Computed values

We ran HISS on an O-vacancy complex with 2 N in place of 2 neighboring O, near the interface between amorphous Al2O3 and the amorphous InGa3Zn2O8 beneath it (0.7 Å into the a-Al2O3 from interface 1) (remark: one site in one model; shallow levels aren't counted; the defect moves or rebonds away from this site; includes a wider rearrangement of the stack; a more oxidized form may be more stable; a broken-symmetry spin state) and found that its stable charge state q at E_F = E_V (amorphous InGa3Zn2O8) is 6 e.